First-principles data

Q: What does r²SCAN+rVV10 give for wurtzite Al0.75Sc0.25N with O on 6.25% of the anion sites and compensating vacancies on 2.08% of the cation sites ((0001) film at +3% biaxial strain, one quasi-random Al35Sc12N45O3 cell, single domain) (remark: not checked against measurements)?
A: The elastic constant C11 is 286 GPa, the elastic constant C12 is 118 GPa, the elastic constant C13 is 116 GPa, the elastic constant C33 is 176 GPa and the elastic constant C44 is 118 GPa.

Task: estimate the DFT-r2SCAN result for an O atom (bonded to 2 In, 1 Ga and 1 Zn; 3.26 Å from the defect) at an O vacancy holding one H (charge -1; as H on metal; the missing O was bonded to 1 Ga and 2 Zn; nearest metals Ga at 1.8 Å, Zn at 2.0 Å, Zn at 2.7 Å, Ga at 3.0 Å and Ga at 3.3 Å) in a-InGaZnO₄ (cooling rate 3 K/ps) (remark: not checked against measurements; a learned potential made the glass; metals trap two of the electrons, and in HSE06 such forms are almost never as stable as charge +1; includes a lasting rearrangement of the glass; without the cell's charged background, about 0.2 eV higher per unit of positive charge; with the core hole its sign may differ).
Answer: initial-state O 1s binding-energy shift (relative to its element's mean in the defect-free film) 0.31 eV and initial-state O 1s binding-energy shift (relative to the same atom without the defect) -0.16 eV